* Ti2Os3Sb2 in R3m, rhombohedral, temperature: 300: Boltzmann equation in PET-MAD, on a structure that the potential relaxed and DFT didn't proportion of lattice thermal conductivity due to interband phonon tunnelling at 300 K (Boltzmann transport, machine-learned interatomic potential) 1 %, MLIP-BTE ratio of four-phonon to total scattering for heat-conducting modes at T = 300 K 3 %, Λ at κ_cum/κL = 0.5 (MLP-based phonon BTE, 300 K) 48.1 nm
* LiZnSi in F-43m, cubic: PBEsol density ρ 3.45 g/cm³, density of states at the Fermi energy 0.37 per eV per atom
* SrPt3Be2 in P6/mmm: PBEsol resistivity of a square wire of width 8 nm at 300 K 6.7 micro-ohm cm
* TlPb2BiTe4 in Cmmm, orthorhombic: r²SCAN+rVV10 (remark: without LO-TO splitting) top zone-centre optical mode 110 cm^-1